Calculated properties

compound & symmetry & functional & result \\
\hline
Tl2IrBr2F4 & C2/m & r2SCAN+rVV10 & electric field gradient V_zz at Ir -35.6 ×10²¹ V/m²; electric field gradient asymmetry η at the iridium nucleus 0.15; magnitude of C_Q(Ir) 703 MHz; highest nuclear quadrupole resonance frequency of iridium 353 MHz \\
NpIrAl4Si2 & P4/mmm & DFT (r2SCAN) & electric field gradient V_zz at Si -0.40 ×10²¹ V/m² \\
Hf2MnAu & P4/mmm & DFT (r2SCAN) & electric field gradient V_zz at Hf 2.62 ×10²¹ V/m²; magnitude of C_Q(Hf) 214 MHz; highest nuclear quadrupole resonance frequency of hafnium 45.8 MHz \\
Sc3RhPdPtGa3 & P-6 & DFT (r2SCAN) & electric field gradient V_zz at Pt 41.9 ×10²¹ V/m²; electric field gradient asymmetry η at the platinum nucleus 0.00 \\
ScPt2Zn & Pmmn & DFT (r2SCAN) & electric field gradient V_zz at Pt -13.2 ×10²¹ V/m²; electric field gradient asymmetry η at the platinum nucleus 0.40 \\
eta-AuSn4 & Ccce & DFT (r2SCAN) & electric field gradient V_zz at Au 4.40 ×10²¹ V/m²; electric field gradient asymmetry η at the gold nucleus 0.23; magnitude of C_Q(Au) 58.2 MHz; highest nuclear quadrupole resonance frequency of gold 29.4 MHz \\
CaPtSi & Pnma & DFT (r2SCAN) & electric field gradient V_zz at Pt 18.8 ×10²¹ V/m²; electric field gradient asymmetry η at the platinum nucleus 0.37 \\
Ti3AuGa2 & P4/mmm & DFT (r2SCAN) & electric field gradient V_zz at Au -16.9 ×10²¹ V/m²; electric field gradient asymmetry η at the gold nucleus 0.01; magnitude of C_Q(Au) 223 MHz; highest nuclear quadrupole resonance frequency of gold 112 MHz \\
Sr2Pd3PtSn4 & P-4m2 & DFT (r2SCAN) & electric field gradient V_zz at Pt 5.78 ×10²¹ V/m²; electric field gradient asymmetry η at the platinum nucleus 0.00 \\
Hf3Au2Al & Fd-3m & DFT (r2SCAN) & electric field gradient V_zz at Hf -20.6 ×10²¹ V/m²; electric field gradient asymmetry η at the hafnium nucleus 0.17; magnitude of C_Q(Hf) 1682 MHz; highest nuclear quadrupole resonance frequency of hafnium 359 MHz; electric field gradient V_zz at Au 14.6 ×10²¹ V/m²; electric field gradient asymmetry η at the gold nucleus 0.00 \\
Zr3TcHg2 & P4/mmm & DFT (r2SCAN) & electric field gradient V_zz at Hg -9.47 ×10²¹ V/m²; electric field gradient asymmetry η at the mercury nucleus 0.16 \\
C24H37AuCl4O10 & P-1 & r2SCAN+rVV10 & electric field gradient V_zz at Au 8.28 ×10²¹ V/m²; electric field gradient asymmetry η at the gold nucleus 0.65; magnitude of C_Q(Au) 110 MHz; highest nuclear quadrupole resonance frequency of gold 58.5 MHz \\
Ba4Au & Cm & DFT (r2SCAN) & electric field gradient V_zz at Au -10.4 ×10²¹ V/m²; electric field gradient asymmetry η at the gold nucleus 0.37; magnitude of C_Q(Au) 137 MHz; highest nuclear quadrupole resonance frequency of gold 70.2 MHz \\
Ca2AgAu2 & P4/mbm & DFT (r2SCAN) & electric field gradient V_zz at Au 18.9 ×10²¹ V/m²; electric field gradient asymmetry η at the gold nucleus 0.21; magnitude of C_Q(Au) 250 MHz; highest nuclear quadrupole resonance frequency of gold 126 MHz \\
RbNaHgI4 & P2_1/m & r2SCAN+rVV10 & electric field gradient V_zz at Hg 6.19 ×10²¹ V/m²; electric field gradient asymmetry η at the mercury nucleus 0.88; magnitude of C_Q(Hg) 57.9 MHz; highest nuclear quadrupole resonance frequency of mercury 32.5 MHz \\
Zr2MnAu & P4/mmm & DFT (r2SCAN) & electric field gradient V_zz at Au -22.5 ×10²¹ V/m²; electric field gradient asymmetry η at the gold nucleus 0.00; magnitude of C_Q(Au) 298 MHz; highest nuclear quadrupole resonance frequency of gold 149 MHz \\